First-principles data

Q: What does PET-OMat-S (machine-learned potential) give for PtNi3CuAl3 [P4mm] (remark: without LO-TO splitting)?
A: The highest optical phonon frequency at Γ is 344 cm⁻¹.

Q: What does PET-OMAD-S (machine-learned potential) give for In2Ga5AlP8 [P3m1]?
A: The C44 is 32.31 GPa.

Task: estimate the GLLB-SC result for SnGeSSe [Pm].
Answer: electron effective mass m* 0.47 m₀

Task: estimate the HSE06 hybrid DFT result for Mg5ZnO6 [P2/m] (+1.5% shear strain between [001] and [100]).
Answer: calculated lowest direct band-gap energy E_dir 5.379 eV

Q: What does PET-OMAD-S (machine-learned potential) give for MoSeTe [P3m1] (P3m1 order with 14% unlike pairs) (remark: doubtful: it includes the strain energy of another functional's geometry)?
A: The relative energy vs. P-6m2 ordering is -3.392 meV atom⁻¹.

Q: What does PET-OMAD-S (machine-learned potential) give for ScTaMo2 [P2/m]?
A: The compression modulus is 165 GPa.

Task: estimate the DFT (PBE) result for Ga3AlP2As2 [Cm] (+1.5% uniaxial strain along [001], other dimensions held).
Answer: calculated lowest direct band-gap energy E_dir 0.876 eV

Q: What does DFT (PBEsol) give for TlSe [P63/mmc] (+0.5% biaxial strain in the (0001) plane)?
A: The density of states N(E) averaged over approximately E_F ± 0.2 eV is 0.518 states/eV per atom and the Fermi velocity averaged over the Fermi surface is 5.596 10⁵ m/s.

Q: What does r2SCAN meta-GGA give for AgCu2Ga [P4/mmm] (+2% biaxial strain in the (001) plane)?
A: The strain perpendicular to the (001) plane is -3.372 %.

Q: What does SevenNet-0 (machine-learned potential) give for GeSi2C2Sn [P3m1]?
A: The C44 is 37.74 GPa.

Q: What does CHGNet 0.3.0 (machine-learned potential) give for KScSn2O6 [P4/mmm]?
A: The arithmetic mean of the Voigt and Reuss shear moduli is 33.79 GPa, the Young's modulus (Voigt–Reuss–Hill average) is 94.78 GPa, the C11 is 312.9 GPa, the C12 is 79.59 GPa, the C13 is 90.83 GPa and the C33 is 311.6 GPa.

Task: estimate the r2SCAN meta-GGA result for GaInBi2 [P3m1] (remark: doubtful).
Answer: density of states N(E) averaged over approximately E_F ± 0.2 eV 0.064 states/eV per atom

Q: What does DFT-LDA give for MnTe [P63/mmc] (remark: not the ground state)?
A: The magnetization M is 1.70 μB/atom.

Task: estimate the DFT (PBEsol) result for Ti3SiO8 [C2/m] (on the lattice of Sn3SiO8).
Answer: harmonic mean of the directional hole effective masses 2.135 m₀

Task: estimate the DFT (PBEsol) result for hexagonal diamond Sn [P63/mmc] (-1% biaxial strain in the (11-20) plane).
Answer: lattice parameter along the a axis 4.585 Å, cell length c 7.500 Å, density 5.725 g/cm3, mean nearest-neighbour distance 2.811 Å, minimum distance from Sn to its nearest neighbors 2.811 Å and maximum distance from Sn to its first-shell neighbors 2.822 Å
Measurements on unstrained Sn (white tin (tetragonal), I41/amd) find a density of 7.31 g/cm³.

Q: What does PBE+SOC give for a 2D sheet of MoReS4 (+2% biaxial strain in its plane)?
A: The calculated band gap E_g is 0.00 eV.